Within r²SCAN, NbO2 (No. 14) is found to have a magnetic moment of 0.0 μB per atom. YbHg3 (No. 194) was studied in r²SCAN, where its g(EF) equals 0.54 per eV per atom. La3TiIn12 (No. 123) was studied in r²SCAN, where its ΔHf equals -0.5 eV per atom. Cd2PAt (No. 122) was studied in r²SCAN+rVV10, where its mh (∥ ab) equals 0.59 m0 and its c-axis hole effective mass equals 0.75 m0. Ba5In2P6 (No. 55) was studied in r²SCAN+rVV10 shifted to the HSE06 gap, where its calculated excess of the optical onset over the energy gap equals 0.70 eV, its direct optical absorption onset E_onset at 10 μm⁻¹ equals 1.87 eV, its absorption coefficient at 589 nm from direct transitions equals 19 per μm and its theoretical maximum power conversion efficiency of a 0.5 μm thick solar cell from direct absorption equals 15.8 %. SmMn4Al8 (I4/mmm) was studied in r²SCAN (remark: With all its spins parallel, the crystal lies 14 meV per spin above this order in r2SCAN, which is far less than in the model. So its spins don't follow the model, and none of these values can be relied on), where its magnon bandwidth W equals 298 meV and its spin-wave velocity vsw (maximum) equals 97 km s⁻¹. Within r²SCAN, MnCu14Si (No. 38) is found to have a volume of 12 A^3/atom. TaNiCu2 (No. 59) was studied in r²SCAN, where its wavelength at the reflectance minimum equals 600 nm and its dip reflectance equals 52 %. G-phase Nb6Co16Si7 was studied in r²SCAN, where its 4d-projected electron count per Nb site in the occupied bands equals 4.3, its barycentre of the filled part of the Nb 4d band referenced to the Fermi energy equals -2.70 eV, its 3d-projected electron count per Co site in the occupied bands equals 7.9, its barycentre of the filled part of the Co 3d band referenced to the Fermi energy equals -2.41 eV, its 3p-projected electron count per Si site in the occupied bands equals 3.1 and its barycentre of the filled part of the Si 3p band referenced to the Fermi energy equals -4.58 eV. Within r²SCAN, CaLa4Y2 (No. 166) is found to have an elastic stiffness C11 of 55.5 GPa, an elastic stiffness C12 of 12.0 GPa, an elastic stiffness C13 of 9.3 GPa, an elastic stiffness C33 of 55.8 GPa, an elastic stiffness C44 of 16.2 GPa and an elastic stiffness C14 of 8.7 GPa. Cu3Ti8S16 (No. 12) was studied in r²SCAN, where its ρλ along the worst axis equals 69.4 ×10⁻¹⁶ Ω m². Within r²SCAN, Ni2Cu3Zn2 (No. 2) is found to have a 3d-projected local density of states at the Fermi level per eV per nickel atom of 0.80, a 3d-projected local density of states at the Fermi level per eV per copper atom of 0.11 and a 3d-projected local density of states at the Fermi level per eV per zinc atom of 0.010. Co2NiAl (I-4m2) was studied in r²SCAN, where its ε2^inter(3 eV) equals 10 and its ε2^inter(5 eV) equals 6.1. Fe2Pd8As (C2/m) was studied in r²SCAN, where its magnetic moment equals 0.8 μB per atom. CaSc5Pd6 (No. 65) was studied in r²SCAN, where its elastic stiffness C44 equals 33.3 GPa, its elastic stiffness C55 equals 41.0 GPa and its elastic stiffness C66 equals 32.9 GPa. Within r²SCAN, La5Ag4Sn (No. 123) is found to have a magnetic moment of 0.1 μB per atom.